First-principles data

formula  space group  system  functional  result
trigonal In<sub>3</sub>PAsSb  P3m1, #156  +4.5% shear strain between [1-100] and [0001]  MACE-MPA-0 (machine-learned potential)  strain energy E<sub>s</sub> 3.039 meV/atom; shearing stress (τ) 0.696 GPa
rhombohedral Mg<sub>4</sub>Zn<sub>3</sub>O<sub>7</sub>  R-3m, #166  -1.5% uniaxial strain along [1-100]  SevenNet-0 (machine-learned potential)  strain energy E<sub>s</sub> 1.418 meV/atom; uniaxial stress (tension positive) -3.097 GPa
orthorhombic In<sub>2</sub>AlP<sub>2</sub>Sb  Imm2, #44  +2% uniaxial strain along [001]  PET-MAD-S 1.6+D3(BJ) (machine-learned potential)  strain energy E<sub>s</sub> 1.625 meV/atom; uniaxial stress (tension positive) 1.030 GPa
chalcopyrite CuGaS<sub>2</sub>  I-42d, #122  +1.2% biaxial strain in the (100) plane  DFT-r2SCAN  strain energy E<sub>s</sub> 1.494 meV/atom; mean in-plane stress σ<sub>∥</sub> (positive = tensile) 1.255 GPa
hexagonal SiSn  P6<sub>3</sub>mc, #186  -0.5% biaxial strain in the (0001) plane  GFN1-xTB (tight binding)  strain energy E<sub>s</sub> 0.462 meV/atom; mean in-plane stress σ<sub>∥</sub> (positive = tensile) -0.556 GPa
orthorhombic Ba<sub>2</sub>InSbSe<sub>5</sub>  Cmc2<sub>1</sub>, #36  +2.25% uniaxial strain along [001], other dimensions held  SevenNet-0+D3(BJ) (machine-learned potential)  strain energy E<sub>s</sub> 2.077 meV/atom; uniaxial stress (tension positive) 0.948 GPa
Zn2SSe  P3m1  -1.2% biaxial strain in the (0001) plane  Stillinger-Weber (force field)  strain energy E<sub>s</sub> 2.673 meV/atom; mean in-plane stress σ<sub>∥</sub> (positive = tensile) -1.712 GPa
LaRh3Ga2  P6/mmm  +2% biaxial strain in the (0001) plane  MACE-MPA-0 (machine-learned potential)  strain energy E<sub>s</sub> 9.262 meV/atom; mean in-plane stress σ<sub>∥</sub> (positive = tensile) 3.983 GPa